Calculated properties

Compound, Case, Functional, Remark, Result
solid W(C8H10)(CO)3 (C8H10 has SMILES Cc1cccc(C)c1), "molecular crystal, space group P21/m, 2 formula units per primitive cell, hypothetical packing copied from the Cr analogue", r2SCAN-D4//rev-vdW-DF2, the same calculation in rev-vdW-DF2 missed its lab check on differences between like compounds, static-lattice sublimation energy 108.6 kJ/mol; Δ_subH at 298 K 102.7 kJ/mol; dispersion component (D4) of the static energy of sublimation 53.4 kJ/mol
the sublimation 1/2 Rh2(C5HF6N2)4(MeCN)2(s) → RhC12F12H5N5(g) (C5HF6N2 has SMILES FC(F)(F)c1cc(C(F)(F)F)[n-]n1), "molecular crystal, space group P-1, 1 formula unit per primitive cell", r2SCAN-D4//rev-vdW-DF2, the same calculation in rev-vdW-DF2 missed its lab check on differences between like compounds, static-lattice sublimation energy 361.0 kJ/mol; Δ_subH at 298 K (approximated by static Δ_subE − 2RT) 356.0 kJ/mol